Computed values

Calculations on Mn at the Fe position (site 4 of 4) in trigonal intermetallic NbMo$_{3}$Fe$_{8}$ (space group P3m1) (1 of 24 replaced) with r²SCAN (remark: doubtful) yield an energy of substitution of 0.27 eV.